DFT results

At the r2SCAN ΔSCF on HSE06 geometries level, a Zr atom (bonded to 1 H at 1.88 Å and 8 O at 2.11 to 2.62 Å; bonded to the added H; 4.0 Å into the orthorhombic Hf0.5Zr0.5O2 from the interface) at interstitial H (charge -1; 4.2 Å into the orthorhombic Hf0.5Zr0.5O2 from the interface) in a stack of interface model of orthorhombic Hf₀.₅Zr₀.₅O₂(100) on a-SiO₂ (remark: atoms' shifts narrowly missed their lab check; one small model of the interface; the alloy is an ordered stand-in) shows a Zr 3d chemical shift relative to the same atom in the absence of the defect of -0.55 eV.